Task: estimate the r²SCAN+SOC result for a (11-20)-oriented surface of rhombohedral Zr2ZnN [R-3m] (6.5 Å film) (remark: doubtful: it includes the strain energy of another functional's geometry).
Answer: surface energy per unit area 1.92 J/m²

Q: What does HSE give for a (110)-oriented surface of cubic ZrRhCuIn [F-43m] (6.8 Å film) (remark: doubtful: it includes the strain energy of another functional's geometry)?
A: The surface energy per unit area is 1.54 J/m².

Q: What does LDA give for a (110)-oriented surface of monoclinic BiTeS [C2/m] (12.3 Å film) (remark: doubtful: it includes the strain energy of another functional's geometry)?
A: The surface energy per unit area is 0.39 J/m².

Task: estimate the r²SCAN result for a (110)-oriented surface of Heusler PrAu2In (5.0 Å film).
Answer: surface energy per unit area 0.19 J/m²

Task: estimate the PET-OMat-S (machine-learned potential) result for the (110) surface of SrNiIn4 [Cmcm] (12.9 Å film).
Answer: surface energy per unit area 0.63 J/m²

Q: What does GGA-PBEsol give for the (11-20) surface of Si3CGe2 [P3m1] (5.5 Å film)?
A: The surface energy per unit area is 0.80 J/m².

Task: estimate the GGA-PBEsol result for a (101)-oriented surface of tetragonal Sr4Zn [I4/m] (3.7 Å film).
Answer: surface energy per unit area 0.52 J/m²

Q: What does r²SCAN give for a (010)-oriented surface of orthorhombic Sc2Pd2Ge3 [Cmcm] (8.8 Å film)?
A: The surface energy per unit area is 0.96 J/m².

Q: What does r²SCAN give for a (11-20)-oriented surface of hexagonal Y2TeS [P63/mmc] (10.0 Å film)?
A: The surface energy per unit area is 1.00 J/m².

Task: estimate the vdW-DF-C09 result for a (0001)-oriented surface of hexagonal triiron silicide [P63/mmc] (4.1 Å film) (remark: doubtful: it includes the strain energy of another functional's geometry).
Answer: surface energy per unit area 2.53 J/m²

Task: estimate the GGA-PBEsol result for the (101) surface of Ba4AsP [P4/mmm] (4.4 Å film).
Answer: surface energy per unit area 0.42 J/m²

Task: estimate the GGA-PBEsol result for a (101)-oriented surface of tetragonal Nb4ZnSi [P4/mcc] (3.9 Å film).
Answer: surface energy per unit area 2.35 J/m²

Q: What does GGA-PBEsol give for the (101) surface of Sm2BiO2 [I4/mmm] (11.3 Å film)?
A: The surface energy per unit area is 0.70 J/m².

Q: What does MACE-MPA-0 (machine-learned potential) give for a (001)-oriented surface of tetragonal PtAu8 [I4/mmm] (6.1 Å film)?
A: The surface energy per unit area is 0.98 J/m².

Task: estimate the HSE12 result for a (100)-oriented surface of tetragonal VMoTaO6 [P-421m] (9.5 Å film) (remark: doubtful: it includes the strain energy of another functional's geometry).
Answer: surface energy per unit area 1.35 J/m²

Task: estimate the PBEsol+D3(BJ) result for the (110) surface of GaAsO4 [C2221] (15.0 Å film) (remark: doubtful: it includes the strain energy of another functional's geometry).
Answer: surface energy per unit area 0.46 J/m²

Q: What does SG4 give for a (11-20)-oriented surface of rhombohedral LaZnPS [R-3m] (10.8 Å film) (remark: doubtful: it includes the strain energy of another functional's geometry)?
A: The surface energy per unit area is 0.55 J/m².

Task: estimate the LDA result for a (100)-oriented surface of tetragonal TiPt7 [I4/mmm] (5.8 Å film) (remark: doubtful: it includes the strain energy of another functional's geometry).
Answer: surface energy per unit area 2.80 J/m²

Task: estimate the MACE-MPA-0 (machine-learned potential) result for the (001) surface of TlCl [Fm-3m] (9.5 Å film).
Answer: surface energy per unit area 0.11 J/m²

Task: estimate the GAM result for a (100)-oriented surface of tetragonal Cs2SnBr4I2 [I4/mmm] (11.9 Å film) (remark: doubtful: it includes the strain energy of another functional's geometry).
Answer: surface energy per unit area 0.10 J/m²

Q: What does vdW-DF3-opt1 give for the (11-20) surface of SrNiAl2 [R3m] (8.4 Å film) (remark: doubtful: it includes the strain energy of another functional's geometry)?
A: The surface energy per unit area is 1.12 J/m².

Task: estimate the r²SCAN result for the (11-20) surface of La2RuAlO6 [R-3] (8.3 Å film).
Answer: surface energy per unit area 1.34 J/m²

Task: estimate the HSE result for a (100)-oriented surface of monoclinic K2HOBr [P21/m] (19.0 Å film).
Answer: surface energy per unit area 0.19 J/m²

Task: estimate the BEEF-vdW result for a (100)-oriented surface of tetragonal Ag2CuSbSe4 [I-42m] (8.6 Å film) (remark: doubtful: it includes the strain energy of another functional's geometry).
Answer: surface energy per unit area 0.41 J/m²